First-principles data

| crystal | symmetry | method | heat of formation [eV/atom] | expt. |
|---|---|---|---|---|
| Fe<sub>6</sub>AlSi | Fm-3m, no. 225 | r2SCAN | -0.19 | - |
| Al2Si7C7N2 | P3m1 | r²SCAN+rVV10 | -0.60 | - |
| NiRu<sub>3</sub>Pt<sub>3</sub> | Pnma, no. 62 | r2SCAN | -0.01 | - |
| Y<sub>3</sub>Hf<sub>4</sub>N<sub>8</sub> | R-3m, no. 166 | r2SCAN | -1.87 | - |
| SiPSe | P2<sub>1</sub>, no. 4 | r²SCAN+rVV10 | -0.30 | - |
| zinc-blende GaAs | F-43m | r2SCAN | -0.45 | formation enthalpy -17 kcal/mol, or -0.369 eV/atom (298 K) |
| MnIrGa | P6<sub>3</sub>/mmc, no. 194 | r2SCAN | -0.44 | - |
| Ca2La3Si3 | P63/mcm | PBEsol | -0.57 | - |
| Ca3CoAs4O14 | C2 | r²SCAN+U | -2.12 | - |
| Cu<sub>24</sub>Ge<sub>7</sub>Te | Imm2, no. 44 | r2SCAN | 0.05 | - |
| ordered BaThSb<sub>0.5</sub>As<sub>1.5</sub> | R-3m, no. 166 | r²SCAN+rVV10 | -1.47 | - |
| HgBe7Te8 | Pm | r²SCAN+rVV10 | -0.38 | - |
| Sr<sub>16</sub>PdCr<sub>7</sub>W<sub>8</sub>O<sub>48</sub> | P-1, no. 2 | r²SCAN+U | -2.74 | - |
| MnSnTe2 | R-3m | r²SCAN+rVV10 | -0.37 | - |
| CsLi<sub>17</sub>Nb<sub>18</sub>O<sub>36</sub> | P-3m1, no. 164 | r2SCAN | -2.56 | - |
| Ag<sub>32</sub>N<sub>15</sub>S<sub>8</sub>O<sub>16</sub>F | P1, no. 1 | r²SCANh | -0.06 | - |